Calculated properties

- 2H-MoSe2 (P63/mmc), Au on Mo's site: HSE06 shortest Au–Se separation, defect charge +1 2.46 Å, off-center displacement of Au (charge state +1) 0.57 Å, shortest Au–Se separation, defect charge 0 2.46 Å, off-center displacement of Au (charge state 0) 0.60 Å, shortest Au–Se separation, defect charge -1 2.45 Å, off-center displacement of Au (charge state -1) 0.58 Å
- cristobalite-like GeSe$_2$ (I$\bar{4}$2d, no. 122), substitutional Au on the Ge site: DD-RSH-CAM shortest Au–Se separation, defect charge -1 2.49 Å, off-center displacement of Au (charge state -1) 0.03 Å, shortest Au–Se separation, defect charge -2 2.53 Å, off-center displacement of Au (charge state -2) 0.08 Å, shortest Au–Se separation, defect charge -3 2.47 Å, off-center displacement of Au (charge state -3) 0.70 Å